Calculated properties

crystal; space group; case; method; remark; result
amorphous oxide of Ga and Zn in the atomic ratio 1:1; -; "O atom (bonded to 1 Ga and 2 Zn; 3.11 Å from the defect) at interstitial H (charge -1; as a hydroxyl; nearest metals Zn at 2.4 Å, Ga at 2.5 Å, Ga at 2.6 Å, Zn at 2.6 Å and Ga at 2.9 Å)"; HSE06 on r2SCAN geometries; "such values missed their lab check; a learned potential made the glass; metals trap two of the electrons; the sign means little, as η is near 1"; ¹⁷O quadrupolar coupling constant C_Q 4.37 MHz
bare w-ZnO(10-10); -; "surface Zn atom (bonded to 4 O, and to Ti of the adsorbate; 1.4 Å below the adsorbate-free surface's top heavy atom) beside the adsorbed product of the step Ti(OiPr)4 → Ti(OiPr)3* + OiPr*, surface concentration Γ = 0.75 nm⁻²"; r2SCAN+rVV10; the product may have lower forms; "distance from Zn to its nearest bonded O neighbour 1.85 angstrom; longest Zn-O bond distance 2.04 angstrom; zinc–titanium bond distance to the adsorbate 2.62 angstrom"
hydroxylated α-cristobalite SiO2(101) (single silanols, 4.9 OH/nm²); -; band of the O-H stretch of hydrogen-bonded OH bonded to Hf (one mode per cell) at the reacting site before the step O-Hf(C5H5)(NMe2)(OH)* + H2O → O-Hf(C5H5)(OH)2* + HNMe2 (earlier: HfCp(NMe2)3 binds at O-H and loses NMe2 as HNMe2, then H2O replaces the grafted group's NMe2 with OH, releasing HNMe2), computational cell 1.6 nm² in area; rev-vdW-DF2; such values missed their lab check in r2SCAN+rVV10; wave number (harmonic) 3525 cm^-1
single Co adatom on one layer of pseudomorphic Ir on Rh(111); -; -; transition-state theory on RPBE with PBEsol's prefactor; "not checked against measurements; the added element's arrangement is assumed"; "per-path rate constant for hopping in the lowest-barrier direction at 25 °C 1.8e+09 s⁻¹; per-path rate constant for hopping in the lowest-barrier direction at 100 °C 8.3e+09 s⁻¹; per-path rate constant for hopping in the lowest-barrier direction at 250 °C 4.7e+10 s⁻¹; per-path rate constant for hopping in the lowest-barrier direction at 400 °C 1.2e+11 s⁻¹"
TaSi2 (tantalum disilicide); P6_222, No. 180; Cl at a vacancy trap on the Si sublattice; r2SCAN meta-GGA; not checked against measurements; "log₁₀ cv for 50% Cl trapping at 100 °C (cv in vacancies per host atom) -78.0; log₁₀ cv for 50% Cl trapping at 400 °C (cv in vacancies per host atom) -43.2; log₁₀ cv for 50% Cl trapping at 800 °C (cv in vacancies per host atom) -27.1"
4H-silicon carbide; -; pair made of Si-site Al and Si-site vanadium, 4H polytype, charge -1, spin 1/2, on the hexagonal site of Si and the quasi-cubic site of Si, about Cs symmetry, nucleus: C with 2 Si at 1.84 Å, 1 V at 1.92 Å and 1 Al at 2.00 Å, 1.92 Å from the atom with the most spin; r2SCAN on HSE06 geometries; -; site spin magnetisation (Voronoi-cell integration) -0.024 electrons
Pt_n (n = 2) on O-precovered Mo(110) (½ ML O in threefold hollows, 2×1 periodicity); -; most stable structure found, including reactions with the surface; GGA-PBEsol; "the same calculation in r2SCAN+rVV10 missed its lab check; may include a change of the surface itself; it reacts with the surface, and a lower structure may well be missing"; "average adatom–adatom binding energy per atom of the cluster, isolated-adatom reference (positive = attractive) 0.18 eV; formation energy per atom relative to the bulk metal 0.25 eV"
fluorinated monoclinic HfO2(-111), with 18.3 F per nm², after adding 6.1 HF per nm²; -; one impact of a neutral 50 eV Ar atom, normal incidence, impact parameters 1.12 Å to H (2.2 Å deep) and 0.58 Å to O (2.9 Å deep), slab at 0 K, depth measured from the topmost host atom, positive inward; r2SCAN molecular dynamics; "the total energy wasn't well conserved; one trajectory, not a mean"; "E_kin of the projectile at 26 fs 48.97 eV; E_kin of the projectile at 30.2 fs 44.67 eV; E_kin of the projectile at 44.6 fs 6.25 eV; E_kin of the projectile at 51.6 fs 8.68 eV; E_kin of the projectile at 109.9 fs 0.82 eV; E_kin of the projectile at 220.5 fs 4.79 eV"
a Si dangling bond (backed by two Si and one O) near the interface of Al2O3 on Si(001); -; 0.6 Å into the Si from interface 1, the upper (001) face of Si against Al2O3, total charge +1, reaction: Si-H → bare Si + H in a nearby bond; r2SCAN meta-GGA; "one path at one site in one model; only H's modes are counted; the same calculation in HSE06 missed its lab check"; "vibrational zero-point term in the forward activation barrier for ¹H -0.071 eV; ΔZPE of the forward barrier for D -0.050 eV; ΔE_ZPE,rev (H) -0.069 eV; ZPE correction to the reverse activation energy (D) -0.049 eV; ZPE correction to ΔE_rxn with ordinary hydrogen (protium) -0.002 eV; difference in zero-point energy between products and reactants, with deuterium -0.001 eV"
pristine Ir(111) slab; -; "band of the bend of SiH bonded to Cl and two Ir (the higher in wavenumber of 2 such; one mode per cell) at the reacting site before the step SiH2Cl* → SiH2* + Cl* (earlier: SiH2Cl2 dissociates at its bond to Cl), computational cell 1.0 nm² in area"; r2SCAN+rVV10; "not checked against measurements; one H had left the Si atom beforehand, which the equation doesn't show"; infrared band strength per cell for out-of-plane polarisation 12 km/mol
F on Se's site in free-standing monolayer SnSe (puckered); -; -; HSE06 hybrid DFT; "a lower bound, as the guest's own compounds aren't counted; not checked against measurements"; "neutral defect formation energy (Sn-rich, F from F2 gas) -2.03 eV; neutral defect formation energy (Se-rich, F from F2 gas) -1.24 eV"
hydroxylated β-Ga2O3(010), with 5.8 terminal OH and 5.8 bridging OH per nm²; -; "reaction O-H* + O-ZnEt* → (O)2Zn* + C2H6 (later ligand exchange; following O-H* + ZnEt2 → O-ZnEt* + C2H6; the grafted Zn is bonded to one O and two OH of the surface), 1.37 nm² cell"; r2SCAN+rVV10; -; "QTAIM (Bader) charge of the reacting O atom at the transition state -1.29 e; QTAIM (Bader) charge of the reacting H atom at the transition state 0.49 e; QTAIM (Bader) charge of the reacting Zn atom at the transition state 1.28 e; QTAIM (Bader) charge of the reacting C atom at the transition state -0.37 e"